First-principles data

CsCl-type MgRh [Pm-3m] / r2SCAN meta-GGA / ΔE_f -0.5 eV atom⁻¹